r2SCAN+rVV10 predicts that Mg-site Ba (BaMg) in ordered Mg0.75Cd0.25Te [P-43m, No. 215] (an ordered alloy) (remark: this charge state isn't settled) has a minimum Ba–Te interatomic distance in charge state +1 of 3.26 Å, a magnitude of the Ba displacement from its lattice site for defect charge +1 of 0.53 Å, a minimum Ba–Te interatomic distance in charge state 0 of 3.29 Å and a magnitude of the Ba displacement from its lattice site for defect charge 0 of 0.07 Å.